Q: What does PBE force theorem, mean field give for FeCoP in F4̄3m (transition: Curie)?
A: The mean-field Curie temperature from the magnetic force theorem is 1051 K.

Task: estimate the PBE force theorem, mean field result for MnCoP in Pnma (transition: Curie).
Answer: mean-field Curie temperature from the magnetic force theorem 1077 K